DFT results

[r2SCAN meta-GGA] Si(001) + 2 Cl + 2 Ge (structure 318636): energy difference ΔE with respect to the starting configuration = -1.53 eV